HSE06 run on pyrite-type GeN2, N-site vacancy (VN) finished: transition level above valence band (-1/-3) = 2.91 eV, transition level below conduction band (-1/-3) = 0.95 eV
r2SCAN+rVV10 run on V2MoO8 (space group Cmm2), (1 5 0) facet, outermost layer a half-occupied layer of O, subsurface O finished: tensile surface stress averaged over directions = -0.4 N/m
r2SCAN+rVV10 run on Tm(NO3)3 (space group P21/c), (100) surface, ending in O over O and N (remark: 4f levels left out) finished: cleavage energy = 16.2 meV/Å², tensile surface stress averaged over directions = 0.0 N/m
r2SCAN+rVV10 run on Ti3SbS8 (space group R-3m) finished: exfoliation energy = 17.4 meV/Å², exfoliation energy = 62 meV/atom, exfoliation energy from a better stacking = 19.1 meV/Å², layer states at Fermi level = 0.27 per eV per atom, layer work function = 5.95 eV